compound & symmetry & case & method & remark & ²⁹Si a_iso [MHz] & A_dip(²⁹Si) (A∥ = A_iso + 2A_dip) [MHz] \\
\hline
β-Si3N4 & P63/m & Tc on Si's site, charge +2, spin 1/2, about Cs symmetry, nucleus: Si with 4 N at 1.71 to 1.78 Å, 3.05 Å from the atom with the most spin & DFT-HSE06 & the isotropic part lacks core polarization & -26.8 & -2.54 \\
4H-SiC & - & Ti_Si-C_i complex, 4H polytype, charge +1, spin 1/2, on the quasi-cubic site of Si, about Cs symmetry, nucleus: Si with 4 C at 1.86 to 1.93 Å, 4.54 Å from the atom with the most spin & DFT-HSE06 & this charge is never the stable one; the isotropic part lacks core polarization & -34.3 & -3.72 \\
Si & - & Se_Si-O_i complex, charge +1, spin 1/2, about Cs symmetry, nucleus: Si with 4 Si at 2.35 to 2.36 Å, 3.7 Å from the atom with the most spin, mean of 2 alike & r²SCAN on HSE06 geometries & probably depends on the cell's size; the isotropic part lacks core polarization & -19.0 & -0.97 \\
alpha-quartz SiO2 & - & Ga_Si-Ga_Si complex, charge -1, spin 1/2, about C1 symmetry, nucleus: Si with 4 O at 1.58 to 1.63 Å, 3.62 Å from the atom with the most spin & DD-PBE0 on HSE06 geometries & the isotropic part lacks core polarization & 0.87 & -0.31 \\
zinc-blende Si0.5Ge0.5 & - & Sn_Ge-V_Si complex, an ordered alloy, charge -1, spin 1/2, about Cs symmetry, nucleus: Si with 4 Ge at 2.40 to 2.46 Å, 4.54 Å from the atom with the most spin & DFT-HSE06 & sensitive to the k-mesh; the isotropic part lacks core polarization & 5.75 & 1.03 \\
hafnon (HfSiO4) & - & Si_Hf-Si_Hf complex, charge +3, spin 3/2, about C1 symmetry, nucleus: Si with 4 O at 1.60 to 1.71 Å, part of the defect, 7.06 Å from the atom with the most spin & PBEsol on HSE06 geometries & the isotropic part lacks core polarization & 0.06 & -0.07 \\